DFT results

We ran MS-B86bl on a two-dimensional crystal of boron monoselenide and found that its ionization potential is 5.66 eV.